Simulation summary

With scalar-relativistic PBE0, we obtain for an isolated pair of neutral H and Fe atoms (lowest electronic state found, relative to the separate atoms) (remark: not checked against measurements) an energy relative to the separated atoms at R = 0.25 Å of 394.0 eV, an energy relative to the separated atoms at R = 0.3 Å of 259.0 eV, an energy relative to the separated atoms at R = 0.35 Å of 174.6 eV, an energy relative to the separated atoms at R = 0.4 Å of 120.6 eV, an energy relative to the separated atoms at R = 0.45 Å of 85.15 eV and an energy relative to the separated atoms at R = 0.5 Å of 61.39 eV.
With scalar-relativistic LDA, we obtain for an isolated neutral Rb–Ag atom pair (lowest electronic state found, relative to the separate atoms) (remark: not checked against measurements) an energy relative to the separated atoms at R = 0.3 Å of 10380.2 eV, an energy relative to the separated atoms at R = 0.35 Å of 7045.0 eV, an energy relative to the separated atoms at R = 0.4 Å of 4996.8 eV, an energy relative to the separated atoms at R = 0.45 Å of 3513.7 eV, an energy relative to the separated atoms at R = 0.5 Å of 2532.4 eV and an energy relative to the separated atoms at R = 0.6 Å of 1428.8 eV.
Calculations on an isolated neutral Fe–Br atom pair (lowest electronic state found, relative to the separate atoms) with scalar-relativistic PBE0 (remark: not checked against measurements) yield an energy relative to the separated atoms at R = 2 Å of -2.597 eV.
Calculations on an isolated neutral O–I atom pair (lowest electronic state found, relative to the separate atoms) with scalar-relativistic Hartree-Fock (remark: not checked against measurements) yield an energy relative to the separated atoms at R = 1.8 Å of 0.165 eV.